compound & symmetry & system & method & density of states within about 0.4 eV of the Fermi level [states/eV per atom] \\
\hline
rhombohedral AlNbCSi & R3m & neutral Si-on-Al antisite defect, supercell of 28 atoms & LDA & 0.282 \\
Ti2GeSi3 & C222 & - & WC & 0.369 \\
CrB-type TaB & - & - & rev-vdW-DF2 & 0.206 \\
famatinite Cu3SbS4 & I-42m & - & r²SCAN & 0.272 \\